Computed values

defect chalcopyrite zinc selenogallate, selenium antisite on the gallium site, 2b (0, 0, 0.5) / r²SCAN with HSE06 band edges (remark: further charges may be stable) / (0/+) defect level above the top of the valence band 0.89 eV / (0/+) defect level below the bottom of the conduction band 1.62 eV / (-/0) defect level above the top of the valence band 1.39 eV / (-/0) defect level below the bottom of the conduction band 1.13 eV / (3-/-) defect level above the top of the valence band 2.44 eV / (3-/-) defect level below the bottom of the conduction band 0.08 eV
BaSrVF6 [P-31c], (10-10) surface, ending in Sr (out of SrVF2) over 2 F, VF2 (out of SrVF2) and 2 F / r²SCAN+U / outward relaxation of surface Sr atoms relative to the slab center -0.18 Å